Calculated properties

When a freestanding sheet of Sb2SSe2 (bilayer, 0° twist, Se atop Se) is calculated with r²SCAN+D3(BJ), the ionization potential is 5.4 eV. We ran r²SCAN+D3(BJ) on a freestanding sheet of CaMgSbI (two monolayers stacked with a 180° twist, iodine above calcium) and found that its ionization potential is 5.4 eV. When a sheet of LaFI2 (two layers, parallel, I over I) is calculated with HSE12, the ionization potential is 7.4 eV. When a freestanding sheet of GaSe (two monolayers stacked with a 180° twist, selenium above selenium) is calculated with r²SCAN+D3(BJ), the ionization potential is 5.8 eV. When a freestanding sheet of Po2Bi2S is calculated with r²SCAN+D3(BJ), the ionization potential is 5.1 eV.